Computed values

- Cu2O(111) (clean surface), F atom (bonded to 2 Cu of the surface) of reacted NF3 (split into NO (with O from the slab, with no bond to the surface) and 3 × F (on Cu)), adsorbed at an areal density of 0.81/nm²: r²SCAN ΔSCF on r²SCAN+rVV10 geometries (remark: not checked against measurements; another termination may be more stable; the surface is metastable, as it has a lower form; includes a rearrangement of the slab; other products may be lower; less sure, as electrons probably drifted into a level that the hole pulls down) F 1s BE shift (reference: F attached to N in NF3 vapor) -7.17 eV, core-hole screening part of the F 1s CLS relative to F bonded to N in an isolated NF3 molecule -3.80 eV
- β-Si3N4(0001) surface with 6.0 NH2/nm² and 6.0 NH/nm², reaction N-H* + VCl4 → N-VCl3* + HCl (first ligand exchange), A = 1.50 nm² per surface cell: rev-vdW-DF2//r²SCAN+rVV10 (remark: not checked against measurements; other bonds change too) energy change on going from the separated reactants to the separated products -0.22 eV, reaction energy excluding product desorption (separated reactants to adsorbed products) -0.99 eV, desorption energy E_des (gaseous product) 0.77 eV
- In2O3 in the amorphous state, O atom (neighbours In at 2.07 Å (which has 5 O), In at 2.15 Å (5 O), In at 2.21 Å (6 O), In at 2.30 Å (6 O)), melt-quench model no. 5, without defects, 1 eV smearing, energy calibration from the experimental ZnO peak position: r²SCAN with a full core hole (remark: not checked against measurements; a learned potential made the glass) O K-edge σ_abs at peak 1 of 3 0.97 Mb, O K-edge XAS intensity at the top of peak 2 of 3 (as a cross section) 0.63 Mb, photoabsorption cross-section σ at the 3rd of 3 O K-edge peaks 0.65 Mb
- sinoite (Si2N2O), Al–Al complex (Al_Si–Al_Si), charge +1, spin 3/2, about C1 symmetry, nucleus: N with 2 Si at 1.77 Å and 1 Al at 1.90 Å, 2.88 Å from the atom with the most spin: HSE06 isotropic ¹⁴N hfcc 8.18 MHz, ¹⁴N anisotropic hyperfine constant b (A∥ = a + 2b) 12.2 MHz, ¹⁴N nuclear quadrupole coupling constant 4.63 MHz, quadrupole asymmetry parameter 0.39, spin-up minus spin-down electron count in the atom's Voronoi cell 0.777 electrons, site-projected net spin of s character (PAW sphere) 0.018 electrons
- O_i in the interfacial region of GeO2 on Ge(001), Δz = 1.2 Å into Ge from interface 1, 2 Ge bonded in the 0 state, 2 Ge in the -2 state: r2SCAN (remark: one site in one model; one charge is only metastable; the defect moves or rebonds away from this site; not converged with the cell's size; the same calculation in HSE06 missed its lab check) (0/-2) charge transition level above the Ge VBM 0.60 eV
- zinc-blende InP [F-43m], Mg on In's site next to P on In's site, charge 0, spin 1/2, about C1 symmetry, nucleus: P with 1 P at 2.27 Å and 3 In at 2.61 to 2.65 Å, 4.05 Å from the atom with the most spin: HSE06 (remark: the isotropic part lacks core polarization) ³¹P A-tensor principal component of least magnitude 83.2 MHz, ³¹P hyperfine parameter A_yy (principal value of intermediate magnitude) 87.1 MHz, largest-magnitude eigenvalue of A(³¹P) 145 MHz
- amorphous InZnO_x (In/Zn = 1/3), Zn atom (bonded to 4 O; 3.72 Å from the defect) at an O vacancy with one H 3.7 Å away (charge -1; as H on metal; the missing O was bonded to 4 Zn; the metals nearest to the vacant site are Zn at 1.3 Å, Zn at 1.7 Å, Zn at 1.7 Å, Zn at 2.8 Å and In at 3.3 Å): HSE06 on r²SCAN geometries (remark: such values missed their lab check; a learned potential made the glass; it may ionize in a larger cell; metals trap two of the electrons, and in HSE06 such forms are almost never as stable as charge +1; includes a lasting rearrangement of the glass) ⁶⁷Zn C_Q -17.8 MHz
- unsupported (001) nanosheet comprising 6 cationic layers of orthorhombic Pca21-HfO2, 1 HF added per 26 Å² cell on each of the two surfaces, polar c axis, (+) and (−) faces those of the as-cut slab: r²SCAN+rVV10 (remark: not checked against measurements; the film left that phase as it relaxed, and what it became depends on the search) expansion (+) or contraction (−) of the 1–2 cation layer spacing relative to bulk (numbering starts at the face the polarization points toward) 4.0 %, expansion (+) or contraction (−) of the 3–4 cation layer spacing relative to bulk (numbering starts at the face the polarization points toward) 4.1 %, expansion (+) or contraction (−) of the 4–5 cation layer spacing relative to bulk (numbering starts at the face the polarization points toward) 4.2 %, expansion (+) or contraction (−) of the 5–6 cation layer spacing relative to bulk (numbering starts at the face the polarization points toward) 4.3 %
- amorphous InZnO_x (In/Zn = 5/1), O atom (bonded to 3 In at 2.05 to 2.20 Å), quenched, defect-free, sample ID 5: r²SCAN with semicore states (remark: such values missed their lab check; a learned potential made the glass) ¹⁷O C_Q 4.74 MHz
- In at the Σ13 (510)[001] symmetric tilt grain boundary in bcc Mo, substituting on the most open Mo site, one solute atom per 0.76 nm²: r2SCAN (remark: this method missed its lab check) ΔE_seg (bulk Mo substitutional reference, negative = exothermic segregation) -1.31 eV
- As DB (backed by 2 Ga) near the Al2O3/GaAs(001) interface (As-terminated GaAs), 0.7 Å into the GaAs from interface 1, the upper As-terminated (001) face of GaAs against Al2O3, total charge 0, reaction: As-H → H in one of that atom's back bonds: RPBE + transition-state theory with a kT/h prefactor (remark: one path at one site in one model; the bonds that change differ from those named; not checked against measurements) lg(k_f/s⁻¹), ZPE-corrected, at 125 °C -8.4, lg(k_f/s⁻¹), ZPE-corrected, at 400 °C 0.5
- (101) face of α-cristobalite (SiO2) bearing 4.9 single silanols (≡Si–OH) per square nanometre, reaction O-Al(iBu)2* → O-AlH(iBu)* + Me2C=CH2 (β-hydride elimination; following O-H* + Al(iBu)3 → O-Al(iBu)2* + isobutane; the grafted Al is bonded to one O and one OH of the surface), in-plane supercell area of 1.63 nm²: HSE06-D3(BJ)//r²SCAN+rVV10 with a CCSD(T) cluster correction (remark: not checked against measurements; a higher saddle may lie on the way) energy barrier 2.00 eV, activation barrier for the reverse reaction, starting from the adsorbed products 0.72 eV